DFT results

- ZnO, B-on-O substitution (BO), net charge +3, off-centre B in the optimised geometry, akin to an interstitial with an adjacent vacancy: DFT-r2SCAN B off-site displacement Δr 2.61 Å